Within r²SCAN+rVV10, monoclinic Sn3AsSe2 (C2/c) is found to have an ε1 at 633 nm of 14 and an ε2 at 633 nm of 51.
Within r²SCAN, tetragonal CaIrSb2 (P4/nmm) is found to have an ε1 at 633 nm of -3.7 and an ε2 at 633 nm of 13.
Within r²SCAN+rVV10, hexagonal Ba2Cu2SbAs (P-6m2) is found to have an ε1 at 633 nm of 11 and an ε2 at 633 nm of 14.
Within r²SCAN, Cr3RuN (Pm-3m) is found to have an ε1 at 633 nm of -7.8 and an ε2 at 633 nm of 31.
Within r²SCAN, rhombohedral Th4P3S (R-3m) is found to have an ε1 at 633 nm of -2.3 and an ε2 at 633 nm of 3.7.
orthorhombic Sr2RhIrGe2 (Ibam) was studied in r²SCAN+rVV10, where its ε1 at 633 nm equals 0.20 and its ε2 at 633 nm equals 16.
Within r²SCAN, Ac (Fm-3m) is found to have an ε1 at 633 nm of -7.4 and an ε2 at 633 nm of 15.
orthorhombic ScPdPtAg (Pmmm) was studied in r²SCAN, where its ε1 at 633 nm equals 6.9 and its ε2 at 633 nm equals 37.
cubic TiCoRhSn (F-43m) was studied in r²SCAN, where its ε1 at 633 nm equals 25 and its ε2 at 633 nm equals 20.
Within r²SCAN, hexagonal Rh6Sn5B2 (P-62m) is found to have an ε1 at 633 nm of 3.7 and an ε2 at 633 nm of 18.
tetragonal Zr10IrSb5 (I422) was studied in r²SCAN, where its ε1 at 633 nm equals -3.1 and its ε2 at 633 nm equals 16.
tetragonal Sc5SbTe4 (I4/m) was studied in r²SCAN+rVV10, where its ε1 at 633 nm equals 3.6 and its ε2 at 633 nm equals 5.0.
Within r²SCAN, Nb4InC2Se (P-6m2) is found to have an ε1 at 633 nm of -0.11 and an ε2 at 633 nm of 17.
orthorhombic Mg5AgGa6 (Immm) was studied in r²SCAN, where its ε1 at 633 nm equals -13 and its ε2 at 633 nm equals 16.
tetragonal Ba2AuZn3In4 (P-4m2) was studied in r²SCAN, where its ε1 at 633 nm equals -7.8 and its ε2 at 633 nm equals 17.
Within r²SCAN, tetragonal BaFe2C2 (I4/mmm) is found to have an ε1 at 633 nm of -3.1 and an ε2 at 633 nm of 14.
Within r²SCAN, tetragonal SrLa3In4 (P4/mmm) is found to have an ε1 at 633 nm of -6.0 and an ε2 at 633 nm of 26.
Within r²SCAN, hexagonal TiTa3B8 (P6/mmm) is found to have an ε1 at 633 nm of -11 and an ε2 at 633 nm of 19.
Within r²SCAN, monoclinic Ca3AuSi3 (C2/m) is found to have an ε1 at 633 nm of 9.8 and an ε2 at 633 nm of 14.
Within r²SCAN, monoclinic Mg2HfNbN4 (P2/m) is found to have an ε1 at 633 nm of 4.1 and an ε2 at 633 nm of 0.55.
Within r²SCAN, monoclinic La5Pd2Ge5 (C2/m) is found to have an ε1 at 633 nm of 4.1 and an ε2 at 633 nm of 15.
Within r²SCAN, RhPt3 (P4/mmm) is found to have an ε1 at 633 nm of -24 and an ε2 at 633 nm of 25.
Within r²SCAN+rVV10, La4PSe3 (Cmmm) is found to have an ε1 at 633 nm of 1.1 and an ε2 at 633 nm of 1.6.
Within r²SCAN, monoclinic La2Ru2Ge (C2/c) is found to have an ε1 at 633 nm of 5.3 and an ε2 at 633 nm of 29.